DFT results

HISS gives Ca2SiGeO6 (space group Fm-3m) an elastic Debye temperature θ$_D$ of 894.1 K. r²SCAN gives Cs$_2$Ca$_2$H$_2$ClF$_3$ (space group Fmmm, orthorhombic) an elastic Debye temperature θ$_D$ of 310.4 K. PBEsol gives La2Co2Ge2N (space group C2/m) an elastic Debye temperature θ$_D$ of 327.7 K. PBEsol predicts that RuCo$_5$Al$_6$ (space group Cmmm, orthorhombic) has an elastic Debye temperature θ$_D$ of 645.5 K. r²SCAN predicts that Ba$_3$Be$_3$AsP$_2$H$_3$ (space group R3, rhombohedral) has an elastic Debye temperature θ$_D$ of 396.7 K. HSE06 gives IrCo$_2$Al$_4$ (space group Cmmm, orthorhombic) an elastic Debye temperature θ$_D$ of 505.2 K. PBEsol predicts that CoAuCu4Sn6 (space group C2/m) has an elastic Debye temperature θ$_D$ of 281.5 K. PBEsol predicts that SrTiSb2 (space group R-3m) has an elastic Debye temperature θ$_D$ of 239.2 K. r²SCAN gives TaMo$_2$C$_2$ (space group C2/m, monoclinic) an elastic Debye temperature θ$_D$ of 470.3 K. PET-OMAD-S (machine-learned potential) predicts that In$_3$Al$_2$PN$_3$As (space group Pm, monoclinic) has an elastic Debye temperature θ$_D$ of 333.8 K. PBEsol predicts that ordered InAs$_{0.8}$Sb$_{0.2}$ (space group Imm2, orthorhombic) has an elastic Debye temperature θ$_D$ of 227.5 K. PBEsol predicts that TaNbCo (space group Fmmm, orthorhombic) has an elastic Debye temperature θ$_D$ of 341.2 K. r²SCAN gives Y$_3$NiZn$_2$ (space group P2/m, monoclinic) an elastic Debye temperature θ$_D$ of 296.9 K. HSE06 gives MgY$_2$Zn$_4$ (space group C2/m, monoclinic) an elastic Debye temperature θ$_D$ of 322.4 K. PET-MAD-S 1.6 (machine-learned potential) gives TiTa$_2$Si$_6$ (space group C222, orthorhombic) an elastic Debye temperature θ$_D$ of 569.3 K. PET-MAD-S 1.6 (machine-learned potential) predicts that B$_5$P$_2$AsBi$_2$ (space group P1, triclinic) has an elastic Debye temperature θ$_D$ of 516.9 K. r²SCAN predicts that CaNb$_2$Ir$_2$ (space group I4/mmm, tetragonal) has an elastic Debye temperature θ$_D$ of 288.3 K. PBEsol gives Ni$_2$Zr$_2$Ge$_3$ (space group Cmcm, orthorhombic) an elastic Debye temperature θ$_D$ of 415.5 K. PBEsol predicts that TiMnFePt (space group F-43m) has an elastic Debye temperature θ$_D$ of 327.4 K. PBEsol gives Rh$_5$NiIn$_6$ (space group P2/m, monoclinic) an elastic Debye temperature θ$_D$ of 312.3 K. r²SCAN gives Rb$_2$Ga$_2$Se$_3$S (space group P1, triclinic) an elastic Debye temperature θ$_D$ of 147.3 K. PBEsol predicts that Hf$_6$N$_5$ (space group C2/m, monoclinic) has an elastic Debye temperature θ$_D$ of 445.4 K. PBEsol predicts that Sr$_3$Pt$_4$Ge$_2$ (space group C2/m, monoclinic) has an elastic Debye temperature θ$_D$ of 174.0 K. PBEsol predicts that Zr2Mo3Si4 (space group P21/c) has an elastic Debye temperature θ$_D$ of 523.1 K. PBEsol predicts that Hf2ZnC (space group Cmcm) has an elastic Debye temperature θ$_D$ of 329.6 K. r²SCAN gives HfTi$_3$Zr$_4$O$_4$ (space group P3m1, trigonal) an elastic Debye temperature θ$_D$ of 515.8 K. r²SCAN gives Ta$_2$NbSi$_2$ (space group P4/mbm, tetragonal) an elastic Debye temperature θ$_D$ of 445.2 K. PBEsol predicts that MoRu$_4$Ni$_3$ (space group Pmm2, orthorhombic) has an elastic Debye temperature θ$_D$ of 460.0 K. PET-OMat-S (machine-learned potential) gives MgCoCuO$_3$ (space group Pmn2$_1$, orthorhombic) an elastic Debye temperature θ$_D$ of 454.7 K. PBEsol gives RaPo$_3$ (space group P4/mbm, tetragonal) an elastic Debye temperature θ$_D$ of 141.1 K. PBEsol gives scandium niobate (space group C2/c, monoclinic) an elastic Debye temperature θ$_D$ of 495.2 K. PBEsol predicts that Y$_8$FeGa$_2$ (space group C2/m, monoclinic) has an elastic Debye temperature θ$_D$ of 205.0 K.